Calculated properties

Formula, Space group, System, Functional, Remark, Result
Ag₂SnGeS₄, "Pmn2₁, #31", -, r2SCAN, signs depend on the cell's orientation, "piezoelectric polarisation per unit strain, e15 -0.12 C m⁻²; piezoelectric polarisation per unit strain, e24 0.21 C m⁻²; piezoelectric polarisation per unit strain, e31 0.00 C m⁻²; piezoelectric polarisation per unit strain, e32 0.13 C m⁻²; piezoelectric polarisation per unit strain, e33 -0.44 C m⁻²"
Y₆MgSi₂S₁₄, "P3, #143", -, r2SCAN, -, V/N 20.8 Å³/atom
Ca₄Hf₄O₁₁, "Pm, #6", holes in the valence band, HSE06 with spin–orbit coupling, -, absolute Seebeck coefficient S(T = 600 K) at doping level N = 1e+18 cm⁻³ 544 μV K⁻¹; absolute Seebeck coefficient S(T = 600 K) at doping level N = 1e+19 cm⁻³ 348 μV K⁻¹; absolute Seebeck coefficient S(T = 600 K) at doping level N = 1e+20 cm⁻³ 168 μV K⁻¹; absolute Seebeck coefficient S(T = 600 K) at doping level N = 1e+21 cm⁻³ 65 μV K⁻¹
YbZn2As2, P-3m1, -, r²SCAN with spin–orbit coupling, "The undoped crystal's own electrons and holes change the coefficient by 10 μV/K or more up to 10²¹ per cm³ at 300 K, up to 10²¹ at 600 K and up to 10²¹ at 900 K, and the second set's often at heavier doping and lower temperature too. Those values, of which some even have their sign reversed, hang on the overlap, and on giving electrons and holes the same relaxation time. r2SCAN can close a real gap. HSE06 gives these bands a gap of 0.55 eV; The holes are so heavy that they may hop rather than move in bands, which the calculation assumes", electrical conductivity per relaxation time σ/τ of the undoped material at 300 K 46 ×10¹⁸ per Ω m s; electrical conductivity per relaxation time σ/τ of the undoped material at 600 K 79 ×10¹⁸ per Ω m s; electrical conductivity per relaxation time σ/τ of the undoped material at 900 K 110 ×10¹⁸ per Ω m s
Tl₂HgSnSe₄, "I4̄2m, #121", -, r²SCAN and r²SCAN+rVV10, -, static dielectric constant 26.7
MgSc2O4, Fd-3m, electrons, HSE06 with spin–orbit coupling, -, absolute Seebeck coefficient S(T = 300 K) at doping level N = 1e+18 cm⁻³ -537 μV K⁻¹; absolute Seebeck coefficient S(T = 300 K) at doping level N = 1e+19 cm⁻³ -340 μV K⁻¹; absolute Seebeck coefficient S(T = 300 K) at doping level N = 1e+20 cm⁻³ -158 μV K⁻¹; absolute Seebeck coefficient S(T = 300 K) at doping level N = 1e+21 cm⁻³ -44 μV K⁻¹
K₂SnO₃, "Pnma, #62", -, r2SCAN, -, per-axis rms displacement of K atoms from equilibrium at 298 K 0.132 Å; per-axis rms displacement of Sn atoms from equilibrium at 298 K 0.085 Å; per-axis rms displacement of O atoms from equilibrium at 298 K 0.126 Å
1T-HfTe₂, "P3̄m1, #164", -, r²SCAN+rVV10, -, percent a-axis strain at 1% volumetric strain 0.20; Δc/c (%) per 1% ΔV/V 0.60
Ba₂V₂O₇, "P1̄, #2", -, r2SCAN, -, Ba-projected mean phonon frequency 95 1/cm; V-projected mean phonon frequency 415 1/cm; O-projected mean phonon frequency 415 1/cm
Co2O(PO4), C2/c, -, r²SCAN+U, without LO-TO splitting, ω_max(Γ) 1044 1/cm
A-type Eu2O3, P-3m1, -, r2SCAN, -, average self-force constant of Eu 210 N/m; average self-force constant of O 127 N/m
Sr₃WO₆, "Cc, #9", -, r2SCAN, -, "refractive index n_b (E ∥ b) 1.980; refractive index n for polarisation along θ = 50° from z, φ = 180° from x 1.986; refractive index n for polarisation along θ = 40° from z, φ = 0° from x 1.995"
Rb₂LiVS₄, "Fddd, #70", temp. 300 K, r²SCAN+rVV10, -, percentage ratio of third-order to harmonic forces under classical thermal sampling 20; four-phonon percentage of the total scattering rate of heat-carrying phonons 27; coherences' conductivity κ_C as a percentage of total lattice thermal conductivity 27
Li₂Ba₂US₅, "C2/m, #12", -, r2SCAN, -, average self-force constant of Li 50 N/m; average self-force constant of Ba 69 N/m; average self-force constant of U 201 N/m; average self-force constant of S 87 N/m
Cu₂ZnSnS₄, "P4̄2c, #112", holes in the valence band, HSE06 with spin–orbit coupling, -, absolute Seebeck coefficient S(T = 300 K) at doping level N = 1e+18 cm⁻³ 570 μV K⁻¹; absolute Seebeck coefficient S(T = 300 K) at doping level N = 1e+19 cm⁻³ 376 μV K⁻¹; absolute Seebeck coefficient S(T = 300 K) at doping level N = 1e+20 cm⁻³ 200 μV K⁻¹; absolute Seebeck coefficient S(T = 300 K) at doping level N = 1e+21 cm⁻³ 61 μV K⁻¹
TlZnAsO₄, "P2₁, #4", -, r2SCAN, -, band center of the strongest IR absorption 795 1/cm; intensity of the strongest IR band 481 km/mol; sum of infrared (IR) band intensities 3544 km/mol; max. polar LO freq. 881 1/cm